Relaxed structures from a DFT study of Mn on Ga's site at the Ga core of the Frank partial of vacancy type in GaAs (F-43m)

They can include metastable forms and reference structures, such as a clean host or a free molecule. Learned potentials proposed many of the starting structures, and made any amorphous part.

The defect in the dipole's cell (As308Ga307Mn, charge -1, net moment 5 μB), relaxed in r2SCAN:
616
Lattice="21.3215 -21.2769 -1.8854 20.0624 21.2769 1.9412 0 0 16.0337" pbc="T T T"
As 23.962 -11.879 0.05
Ga 26.281 -11.047 0.028
As 26.28 -8.591 0.031
Ga 28.528 -7.626 0.004
As 33.073 -7.463 0.039
Ga 7.861 -6.639 0.044
Ga 35.279 -6.238 0.04
As 28.478 -5.22 0.009
Ga 24.007 -4.544 0.04
As 7.912 -4.169 0.032
Ga 10.275 -3.615 -0.032
Ga 3.345 -2.959 0.031
Ga 37.606 -2.876 0.04
As 24.111 -2.11 0.038
Ga 26.382 -1.233 0.022
As 3.491 -0.473 0.042
As 19.097 -18.348 0.091
Ga 21.481 -17.585 0.094
As 21.577 -15.12 0.072
Ga 23.933 -14.342 0.06
Ga 16.944 -14.094 0.077
As 16.999 -11.629 0.07
Ga 19.344 -10.946 0.065
Ga 12.426 -10.399 0.078
As 19.376 -8.496 0.062
As 12.442 -7.944 0.09
Ga 21.698 -7.754 0.052
Ga 14.811 -7.387 0.059
As 21.706 -5.309 0.052
As 14.845 -4.956 0.061
Ga 17.191 -4.327 0.067
Ga 30.54 -3.938 0.058
As 35.275 -3.743 0.07
As 17.248 -1.909 0.089
Ga 29.583 -1.72 0.052
Ga 19.564 -1.175 0.069
Ga 12.703 -0.594 0.095
As 37.693 -0.364 0.05
Ga 14.958 2.115 0.217
As 12.602 1.737 0.87
Ga 9.472 7.567 1.786
As 7.357 6.181 1.938
As 14.093 7.65 1.924
As 9.534 10.023 1.876
Ga 11.689 11.337 1.911
Ga 27.453 -14.295 2.035
As 27.466 -11.796 2.04
Ga 29.679 -10.635 2.014
As 29.739 -8.182 2.031
Ga 25.146 -7.77 2.04
Ga 31.858 -6.806 2.04
As 25.142 -5.32 2.042
Ga 27.404 -4.396 2.026
As 31.869 -4.352 2.04
As 4.501 -3.836 2.032
Ga 6.889 -3.166 2.034
As 27.731 -1.965 2.03
Ga 23.004 -1.253 2.048
As 7.169 -0.652 2.023
As 34.061 -0.219 2.04
Ga 4.806 0.315 2.021
Ga 31.91 1.048 2.029
As 22.997 1.175 2.045
Ga 25.307 1.946 2.032
As 4.964 2.817 2.01
As 32.149 3.522 2.021
Ga 7.371 3.607 2.017
Ga 34.542 4.044 2.023
As 25.306 4.355 2.023
As 18.54 4.52 2.044
Ga 27.652 4.922 2.02
Ga 20.828 5.3 2.026
As 34.65 6.531 2.013
As 27.725 7.358 2.005
As 20.846 7.739 1.993
Ga 30.101 7.868 2.007
Ga 23.16 8.478 1.997
Ga 16.338 8.582 1.963
As 30.121 10.326 1.999
As 23.186 10.921 1.983
As 16.305 11.021 1.951
Ga 25.525 11.603 1.989
Ga 18.608 11.866 1.964
As 25.56 14.051 1.978
As 18.631 14.321 1.957
Ga 20.969 15.103 1.966
As 21.038 17.562 1.96
As 22.673 -18.412 2.102
Ga 17.937 -17.482 2.094
As 25.112 -15.152 2.067
As 18.062 -15.004 2.08
Ga 20.421 -14.275 2.078
As 20.476 -11.812 2.068
As 13.543 -11.329 2.072
Ga 22.811 -11.046 2.057
Ga 15.896 -10.712 2.074
As 22.836 -8.588 2.054
As 15.92 -8.262 2.075
As 8.955 -7.564 2.055
Ga 18.267 -7.621 2.068
Ga 11.305 -6.96 2.064
As 18.293 -5.185 2.072
As 11.321 -4.476 2.07
Ga 20.608 -4.454 2.06
Ga 13.731 -4.113 2.067
Mn 33.967 -2.838 2.05
As 20.694 -2.018 2.062
As 13.707 -1.718 2.075
Ga 16.085 -1.077 2.081
Ga 38.935 0.441 2.051
As 16.259 1.314 2.093
Ga 18.527 2.091 2.062
Ga 13.995 5.258 2.128
As 11.57 4.743 2.536
As 12.746 1.498 3.386
As 10.848 6.88 3.663
Ga 12.896 8.278 3.905
As 12.891 10.707 3.923
As 15.138 14.251 3.943
As 17.486 17.601 3.948
As 19.96 20.872 3.949
Ga 26.269 -11.046 4.046
As 26.271 -8.588 4.049
As 12.445 -7.933 4.045
Ga 28.503 -7.592 4.03
As 33.078 -7.475 4.034
Ga 30.538 -3.935 4.018
As 35.278 -3.746 4.031
Ga 3.345 -2.962 4.028
Ga 29.582 -1.718 3.995
Ga 26.385 -1.239 4.045
As 3.496 -0.478 4
Ga 1.153 0.39 3.995
As 30.55 0.498 4.025
Ga 35.349 0.553 4.018
As 26.408 1.144 4.046
Ga 21.867 2.014 4.049
Ga 15.043 2.11 4.028
As 8.552 2.613 4.045
As 35.622 3.076 4.039
Ga 3.74 3.647 3.996
As 28.738 4.111 4.045
As 21.918 4.449 4.037
Ga 31.123 4.495 4.043
Ga 24.225 5.188 4.042
Ga 17.434 5.344 4.046
As 31.207 6.95 4.022
Ga 33.573 7.488 4.02
As 24.273 7.619 4.001
As 17.439 7.775 3.987
Ga 26.612 8.273 3.988
Ga 19.735 8.585 3.998
As 26.64 10.708 3.987
As 19.746 11.032 3.975
Ga 29.013 11.252 4.001
Ga 15.128 11.779 3.952
Ga 22.071 11.795 3.983
As 22.115 14.252 3.973
Ga 24.468 14.968 3.983
Ga 17.452 15.134 3.956
Ga 19.852 18.392 3.957
As 19.102 -18.348 4.101
Ga 21.486 -17.588 4.107
As 21.575 -15.123 4.085
Ga 23.93 -14.346 4.075
Ga 16.941 -14.105 4.083
As 23.955 -11.882 4.064
As 16.997 -11.639 4.076
Ga 19.343 -10.95 4.073
Ga 12.433 -10.387 4.061
As 19.376 -8.5 4.07
Ga 21.7 -7.757 4.06
Ga 14.81 -7.368 4.085
Ga 7.854 -6.635 4.059
Ga 35.281 -6.241 4.069
As 21.708 -5.312 4.062
As 28.464 -5.197 4.051
As 14.836 -4.931 4.094
Ga 24.01 -4.547 4.05
Ga 17.187 -4.324 4.077
As 7.897 -4.162 4.063
Ga 37.607 -2.875 4.079
As 24.113 -2.113 4.055
As 17.248 -1.906 4.067
Ga 19.563 -1.169 4.056
Ga 12.707 -0.787 4.135
As 37.692 -0.363 4.052
Ga 8.243 0.113 4.147
As 19.566 1.262 4.091
As 15.172 4.501 4.088
Ga 10.265 -3.639 4.176
Ga 11.027 3.091 4.251
As 10.35 -1.221 4.816
Ga 28.628 1.814 4.798
Ga 9.556 7.328 5.787
As 9.599 9.873 5.831
As 7.345 6.145 5.901
As 13.993 7.52 5.939
Ga 11.689 11.315 5.927
Ga 27.489 -14.313 6.048
As 27.485 -11.808 6.036
Ga 29.715 -10.67 5.955
As 29.772 -8.195 6.002
Ga 31.896 -6.786 6.027
As 31.888 -4.278 6.033
As 4.466 -3.851 6.041
Ga 34.106 -2.986 6.033
As 27.753 -1.956 6.048
As 34.137 -0.344 6.035
Ga 4.66 0.336 6.03
Ga 38.945 0.444 6.048
Ga 31.946 0.859 6.032
Ga 25.231 1.906 6.039
As 4.947 2.819 5.999
As 32.154 3.411 6.027
Ga 7.371 3.599 6.018
Ga 34.525 4.032 6.038
As 25.344 4.337 6.029
Ga 27.674 5.056 6.025
Ga 20.812 5.29 6.042
As 34.644 6.52 6.029
As 27.71 7.455 6.012
As 20.858 7.732 5.998
Ga 30.104 7.889 6.019
Ga 16.249 8.514 5.98
Ga 23.169 8.478 6.003
As 30.128 10.342 6.009
As 23.187 10.92 5.989
As 16.28 10.975 5.961
Ga 25.53 11.584 5.997
Ga 18.587 11.843 5.975
As 25.559 14.038 5.99
As 18.621 14.305 5.962
Ga 20.961 15.094 5.972
As 21.037 17.557 5.961
As 22.686 -18.409 6.115
Ga 17.929 -17.494 6.101
As 25.132 -15.151 6.076
As 18.054 -15.012 6.09
Ga 20.413 -14.28 6.086
As 20.471 -11.815 6.078
As 13.531 -11.311 6.079
Ga 22.806 -11.045 6.068
Ga 15.893 -10.728 6.08
As 22.833 -8.587 6.066
As 15.92 -8.283 6.077
Ga 25.143 -7.765 6.054
As 8.969 -7.571 6.061
Ga 18.264 -7.627 6.075
Ga 11.354 -7.088 6.077
As 25.139 -5.315 6.06
As 18.288 -5.193 6.077
As 11.407 -4.661 6.083
Ga 20.602 -4.461 6.066
Ga 27.396 -4.381 6.057
Ga 13.743 -4.009 6.1
Ga 6.831 -3.167 6.064
As 20.664 -2.027 6.068
As 13.856 -1.566 6.142
Ga 22.977 -1.264 6.055
Ga 16.206 -1.034 6.087
As 6.92 -0.636 6.084
As 22.95 1.164 6.051
As 16.06 1.368 6.134
Ga 18.393 2.107 6.079
As 18.511 4.532 6.07
Ga 13.899 5.073 6.074
As 12.108 3.429 6.385
As 10.381 -1.184 7.342
Ga 28.619 1.821 7.271
As 10.702 6.858 7.843
Ga 12.83 8.197 7.937
As 12.875 10.654 7.936
Ga 26.285 -11.043 8.045
Ga 28.538 -7.62 8.022
As 33.068 -7.461 8.045
As 28.511 -5.212 8.04
As 7.913 -4.168 8.048
Ga 30.562 -3.895 8.042
Ga 10.276 -3.614 7.985
Ga 3.351 -2.959 8.049
Ga 29.556 -1.707 8.045
Ga 26.374 -1.237 8.035
Ga 8.33 0.209 7.963
Ga 1.152 0.394 8.034
As 30.541 0.495 8.034
As 26.404 1.146 8.034
As 8.583 2.821 8.045
As 35.613 3.042 8.038
Ga 3.762 3.649 8.005
As 28.737 4.118 8.012
As 21.925 4.447 8.04
Ga 31.127 4.476 8.016
Ga 24.229 5.187 8.016
As 31.208 6.938 8.018
Ga 33.567 7.5 8.026
As 24.27 7.618 8.013
As 17.448 7.775 7.981
Ga 26.609 8.27 8.033
Ga 19.741 8.581 7.992
As 26.636 10.704 8.012
As 19.747 11.028 7.98
Ga 29.007 11.25 8.011
Ga 15.113 11.749 7.962
Ga 22.071 11.79 7.99
As 15.142 14.226 7.954
As 22.108 14.245 7.98
Ga 24.455 14.957 7.987
Ga 17.457 15.123 7.966
As 17.511 17.595 7.959
Ga 19.875 18.396 7.969
As 19.987 20.876 7.956
As 19.1 -18.347 8.108
Ga 21.485 -17.584 8.11
As 21.577 -15.12 8.089
Ga 23.934 -14.341 8.077
Ga 16.94 -14.103 8.094
As 23.965 -11.877 8.067
As 16.996 -11.637 8.087
Ga 19.341 -10.95 8.082
Ga 12.425 -10.399 8.094
As 26.288 -8.586 8.05
As 19.374 -8.5 8.08
As 12.441 -7.944 8.106
Ga 21.696 -7.756 8.07
Ga 14.81 -7.388 8.076
Ga 7.861 -6.638 8.06
Ga 35.277 -6.27 8.067
As 21.702 -5.311 8.072
As 14.844 -4.957 8.078
Ga 24.002 -4.545 8.062
Ga 17.189 -4.328 8.083
As 35.278 -3.743 8.074
Ga 37.636 -2.861 8.071
As 24.104 -2.111 8.058
As 17.247 -1.91 8.105
Ga 19.562 -1.175 8.084
Ga 12.703 -0.593 8.111
As 3.492 -0.473 8.059
As 37.706 -0.36 8.064
Ga 35.352 0.505 8.051
As 19.572 1.256 8.053
Ga 21.87 2.012 8.055
As 15.113 4.518 8.118
Ga 17.39 5.346 8.079
Ga 14.958 2.115 8.233
Ga 10.729 4.355 8.16
As 12.601 1.738 8.887
Ga 9.471 7.567 9.803
As 14.094 7.649 9.941
As 9.531 10.024 9.891
Ga 11.686 11.331 9.928
Ga 29.686 -10.625 10.031
As 29.759 -8.164 10.048
Ga 27.413 -4.39 10.043
As 4.506 -3.836 10.049
As 27.733 -1.96 10.047
As 7.17 -0.652 10.04
Ga 4.807 0.316 10.038
Ga 31.879 0.984 10.046
Ga 25.304 1.946 10.049
As 4.965 2.817 10.027
As 32.155 3.472 10.038
Ga 7.372 3.607 10.034
Ga 34.54 4.027 10.04
As 25.304 4.355 10.04
Ga 27.65 4.922 10.037
Ga 20.828 5.3 10.043
As 7.356 6.182 9.955
As 34.646 6.518 10.029
As 27.723 7.357 10.021
As 20.846 7.739 10.009
Ga 30.101 7.863 10.024
Ga 23.16 8.477 10.013
Ga 16.34 8.576 9.981
As 30.12 10.322 10.016
As 23.186 10.921 9.998
As 16.31 11.014 9.969
Ga 25.525 11.603 10.005
Ga 18.612 11.861 9.982
As 25.56 14.051 9.994
As 18.637 14.316 9.972
Ga 20.974 15.101 9.984
As 21.047 17.561 9.978
As 22.675 -18.41 10.119
Ga 17.932 -17.495 10.112
As 25.114 -15.15 10.084
As 18.058 -15.014 10.098
Ga 20.418 -14.28 10.095
Ga 27.455 -14.291 10.052
As 20.475 -11.815 10.085
As 27.471 -11.79 10.057
As 13.541 -11.332 10.086
Ga 22.811 -11.047 10.073
Ga 15.894 -10.715 10.09
As 22.838 -8.588 10.07
As 15.918 -8.264 10.091
Ga 25.149 -7.768 10.057
As 8.955 -7.564 10.071
Ga 18.265 -7.622 10.084
Ga 11.304 -6.96 10.081
Ga 31.897 -6.79 10.057
As 25.15 -5.317 10.059
As 18.289 -5.186 10.088
As 11.321 -4.476 10.087
Ga 20.602 -4.454 10.077
As 31.886 -4.281 10.057
Ga 13.73 -4.113 10.083
Ga 6.892 -3.166 10.051
Ga 34.057 -2.946 10.064
As 20.689 -2.018 10.079
As 13.707 -1.718 10.092
Ga 22.997 -1.251 10.065
Ga 16.085 -1.077 10.098
As 34.069 -0.312 10.057
Ga 38.942 0.447 10.068
As 22.993 1.176 10.061
As 16.259 1.314 10.109
Ga 18.527 2.09 10.079
As 18.54 4.519 10.06
Ga 13.996 5.257 10.145
As 11.57 4.742 10.553
As 12.746 1.498 11.403
As 10.848 6.879 11.679
Ga 12.897 8.276 11.922
As 12.89 10.706 11.94
Ga 28.514 -7.587 12.046
Ga 3.352 -2.962 12.044
Ga 29.554 -1.705 12.039
As 3.497 -0.477 12.017
Ga 1.154 0.392 12.015
Ga 15.044 2.108 12.045
As 35.613 3.045 12.049
Ga 3.743 3.649 12.013
As 31.208 6.936 12.033
Ga 33.57 7.485 12.034
As 24.272 7.619 12.018
As 17.442 7.77 12.004
Ga 26.611 8.273 12.005
Ga 19.737 8.581 12.015
As 26.64 10.708 12.003
As 19.75 11.029 11.993
Ga 29.012 11.253 12.015
Ga 15.132 11.765 11.969
Ga 22.075 11.793 12
As 15.148 14.24 11.961
As 22.12 14.25 11.99
Ga 24.471 14.967 12
Ga 17.464 15.124 11.974
As 17.502 17.594 11.966
Ga 19.868 18.394 11.975
As 19.964 20.873 11.966
As 19.102 -18.348 12.12
Ga 21.486 -17.588 12.124
As 21.576 -15.122 12.102
Ga 23.931 -14.344 12.092
Ga 16.94 -14.105 12.099
As 23.957 -11.879 12.08
As 16.997 -11.639 12.091
Ga 26.272 -11.042 12.062
Ga 19.343 -10.95 12.089
Ga 12.432 -10.387 12.076
As 26.279 -8.583 12.063
As 19.376 -8.5 12.086
As 12.444 -7.933 12.061
Ga 21.699 -7.757 12.075
As 33.073 -7.473 12.062
Ga 14.809 -7.368 12.101
Ga 7.854 -6.635 12.076
Ga 35.278 -6.271 12.076
As 21.705 -5.312 12.076
As 28.498 -5.189 12.054
As 14.835 -4.931 12.111
Ga 24.006 -4.547 12.062
Ga 17.186 -4.324 12.094
As 7.898 -4.162 12.081
Ga 30.561 -3.892 12.068
As 35.278 -3.744 12.059
Ga 37.635 -2.859 12.082
As 24.106 -2.113 12.069
As 17.247 -1.906 12.084
Ga 19.561 -1.168 12.074
Ga 26.377 -1.241 12.065
As 37.705 -0.359 12.072
As 30.542 0.495 12.059
Ga 35.352 0.507 12.064
As 26.403 1.142 12.063
As 19.566 1.262 12.109
Ga 21.866 2.015 12.067
As 8.552 2.613 12.063
As 28.737 4.112 12.06
As 21.917 4.449 12.054
As 15.173 4.5 12.105
Ga 31.126 4.474 12.056
Ga 24.224 5.188 12.059
Ga 17.435 5.34 12.063
Ga 10.265 -3.639 12.194
Ga 12.707 -0.787 12.152
Ga 8.243 0.113 12.165
Ga 11.027 3.091 12.269
As 10.351 -1.221 12.833
Ga 28.619 1.82 12.818
Ga 9.556 7.327 13.804
As 9.596 9.873 13.849
As 7.344 6.145 13.918
Ga 11.687 11.309 13.943
Ga 29.715 -10.67 13.977
As 29.772 -8.195 14.022
Ga 4.66 0.336 14.048
As 4.947 2.819 14.017
As 32.154 3.412 14.049
Ga 7.371 3.599 14.035
Ga 34.525 4.032 14.048
As 25.344 4.337 14.045
Ga 27.674 5.056 14.042
As 34.644 6.519 14.04
As 13.994 7.518 13.955
As 27.71 7.455 14.029
As 20.859 7.731 14.017
Ga 30.104 7.889 14.028
Ga 16.251 8.508 13.996
Ga 23.17 8.478 14.021
As 30.128 10.342 14.022
As 23.188 10.919 14.007
As 16.285 10.968 13.977
Ga 25.531 11.584 14.014
Ga 18.591 11.839 13.991
As 25.56 14.037 14.008
As 18.626 14.301 13.981
Ga 20.966 15.092 13.989
As 21.045 17.555 13.978
As 22.685 -18.41 14.132
Ga 17.935 -17.481 14.119
As 25.131 -15.151 14.092
As 18.059 -15.002 14.107
Ga 20.417 -14.274 14.103
Ga 27.489 -14.313 14.065
As 20.474 -11.811 14.094
As 27.485 -11.808 14.053
As 13.533 -11.308 14.094
Ga 22.808 -11.043 14.084
Ga 15.894 -10.726 14.095
As 22.835 -8.585 14.08
As 15.921 -8.281 14.093
Ga 25.143 -7.764 14.067
As 8.969 -7.571 14.078
Ga 18.265 -7.626 14.091
Ga 11.354 -7.089 14.094
Ga 31.896 -6.786 14.066
As 25.14 -5.314 14.065
As 18.288 -5.192 14.094
As 11.408 -4.661 14.101
Ga 20.602 -4.46 14.082
Ga 27.396 -4.38 14.053
As 31.888 -4.278 14.075
Ga 13.743 -4.009 14.118
As 4.466 -3.851 14.059
Ga 6.831 -3.167 14.082
Ga 34.105 -2.986 14.093
As 20.664 -2.026 14.085
As 27.753 -1.956 14.061
Ga 22.978 -1.263 14.072
Ga 16.206 -1.034 14.105
As 6.92 -0.637 14.101
As 34.137 -0.344 14.079
Ga 38.945 0.444 14.087
Ga 31.946 0.86 14.063
As 22.95 1.164 14.068
Ga 25.231 1.906 14.057
Ga 18.393 2.106 14.098
As 18.511 4.531 14.088
Ga 13.899 5.071 14.091
Ga 20.812 5.289 14.06
As 13.856 -1.566 14.159
As 16.06 1.367 14.151
As 12.108 3.427 14.403
Ga 28.629 1.817 15.291
As 10.381 -1.185 15.359
As 10.703 6.858 15.86
Ga 8.33 0.209 15.98
As 35.621 3.073 16.048
Ga 3.761 3.649 16.022
As 28.738 4.118 16.028
Ga 31.123 4.496 16.029
Ga 24.23 5.186 16.033
As 31.207 6.952 16.03
Ga 33.569 7.503 16.04
As 24.271 7.618 16.031
As 17.448 7.775 16
Ga 12.831 8.197 15.952
Ga 26.61 8.27 16.05
Ga 19.741 8.581 16.009
As 12.875 10.654 15.951
As 26.637 10.704 16.029
As 19.748 11.028 15.999
Ga 29.007 11.25 16.027
Ga 15.113 11.749 15.97
Ga 22.071 11.79 16.008
As 15.141 14.227 15.968
As 22.108 14.245 15.998
Ga 24.456 14.957 16.005
Ga 17.457 15.124 15.979
As 17.511 17.595 15.97
Ga 19.875 18.396 15.978
As 19.987 20.876 15.974
Ga 1.151 0.392 16.053
As 30.549 0.498 16.067
Ga 35.35 0.551 16.096
As 26.409 1.149 16.05
As 19.573 1.255 16.071
Ga 21.871 2.012 16.074
As 8.582 2.821 16.062
As 21.926 4.446 16.058
As 15.113 4.518 16.135
Ga 17.39 5.346 16.097
Ga 10.729 4.354 16.176
